First-principles data

- perovskite LaAlO3, (001) film at +2% biaxial strain, space group Imma: r²SCAN+rVV10 (remark: not checked against measurements) effective CN of Al atoms 6, largest deviation of Al from its ideal lattice site 0.00 Å, largest deviation of O from its ideal lattice site 0.23 Å
- wurtzite AlN co-doped with Ca (8.33% of cation sites) and Si (8.33% of cation sites), unstressed, disorder represented by a single Al40Ca4Si4N48 quasirandom cell: r²SCAN+rVV10 average effective coordination number of Al 3.9, average bond length lav of Al 1.892 Å, average effective coordination number of Ca 4.0, average bond length lav of Ca 2.220 Å, average effective coordination number of Si 3.9, average bond length lav of Si 1.786 Å
- wurtzite Al0.67Sc0.33N with substitutional Si (4.17% of cations) and substitutional C (4.17% of anions), unstressed, disorder represented by a single Al30Sc16Si2C2N46 quasirandom cell: r²SCAN+rVV10 average effective coordination number of Al 4.0, average bond length lav of Al 1.911 Å, average effective coordination number of Sc 4.0, average bond length lav of Sc 2.082 Å, average effective coordination number of Si 4.0, average bond length lav of Si 1.794 Å
- antipolar orthorhombic (Pbca) Hf0.5Zr0.5O2 with Al on 6.25% of the cation sites, Ga on 6.25% of the cation sites and compensating vacancies on 3.12% of the O sites, stress-free, one quasi-random Hf14Zr14Al2Ga2O62 cell: r²SCAN+rVV10 average effective coordination number of Al 5.3, average bond length lav of Al 1.928 Å, average effective coordination number of Hf 6.7, average bond length lav of Hf 2.123 Å, average effective coordination number of Zr 6.6, average bond length lav of Zr 2.142 Å